Calculated properties

crystal  symmetry  case  functional  remark  result  expt.
trigonal Pt3Zn2Sb  P-3m1  -  DFT-LDA  -  E_f -0.3 eV per atom  -
rhombohedral CsYS2  R-3m  -  r²SCAN  -  lowest optical phonon frequency at Γ (imaginary shown as negative) 62.47 cm^-1; lattice thermal conductivity (κ_xx + κ_yy + κ_zz)/3 at 300 K 3.826 W/mK; κ_lat ⊥ c at 300 K 4.290 W/mK; lattice thermal conductivity in the c direction at 300 K 2.899 W/mK; isotropic average of the lattice thermal conductivity tensor at 300 K in the absence of isotopic disorder 3.835 W/mK  -
orthorhombic ordered Al1.5Ga0.5NAs  Cmm2  -  N12  -  average volume per atom 15 Å3/atom  -
Al4P3N  Pm-3m  -  PET-OMat-S (machine-learned potential)  -  average volume per atom 14 Å3/atom  -
tetragonal ordered CuAl0.75Ga0.25Ge  I4mm  -  PET-OMat-S (machine-learned potential)  without LO-TO splitting  ω_max(Γ) 295 cm^-1  -
Ti2TaAl3  P2/m  -  GGA-PBEsol  -  aggregate compressional wave velocity V_P 6.165 km/s; polycrystalline shear wave velocity 3.481 km/s; elastic Debye temperature θ_D 457.9 K  -
cubic Cr2Ni  Fd-3m  -  PET-OMat-S (machine-learned potential)  -  lowest optical phonon frequency at Γ (imaginary shown as negative) 116.1 cm^-1  -
tetragonal IrPt3  P4/mmm  -  mBEEF  doubtful  DOS within ~0.2 eV of E_F 1.388 states/eV per atom  -
rhombohedral La2Rh  R-3m  -  PET-OMat-S (machine-learned potential)  -  bulk elastic modulus 20 GPa  -
tetragonal K2Ba2BiSb  P-4m2  2 + 2 superlattice  GGA-PBEsol  -  E_f -0.7 eV per atom  -
rhombohedral BaTiO3  R-3  -  r²SCAN  -  crystallographic density D_x 5.383 g/cm³; average nearest-neighbor distance 2.048 Å; unit cell dimension a 5.435 Å; lattice parameter c 16.87 Å; average nearest-neighbor distance around Ba (CN = 6) 2.707 Å  BaTiO3 (P4mm): density 5.9 g/cm³ (single crystal, given as specific gravity)
tetragonal Mg2ZrIn  P4/mmm  -  HISS  -  average volume per atom 22 Å3/atom  -